crystal & case & functional & remark & ²⁷Al quadrupolar coupling constant [MHz] & EFG asymmetry parameter η & Voronoi spin population of the atom [electrons] & s-orbital spin population in the atom's PAW sphere [electrons] & p-orbital spin population in the atom's PAW sphere [electrons] & N_d↑ − N_d↓ in the atom's PAW sphere [electrons] \\
\hline
corundum (Al2O3) & Ga–Ge complex (Ga_Al–Ge_Al), charge 0, spin 1/2, about C3 symmetry, nucleus: Al with 6 O at 1.84 to 1.98 Å, 3.59 Å from the atom with the most spin, mean of 3 alike & HSE & this charge is never the stable one & 2.39 & 0.61 & 0.003 & 0.001 & 0.001 & 0.001 \\